First-principles data

low-cristobalite SiO2(101) with 4.9 single silanol groups per square nanometre, reaction O-H* + WF6 → O-WF5* + HF (first ligand exchange), 1.63 nm² cell
functional: r2SCAN+rVV10
zero-point correction to the activation barrier (from the adsorbed state): -0.01 eV
zero-point correction to the transition-state energy (relative to the separated reactants): 0.01 eV
zero-point correction to the adsorption energy before reaction: 0.01 eV
zero-point correction to the reaction energy (from the separated reactants to the separated products): -0.08 eV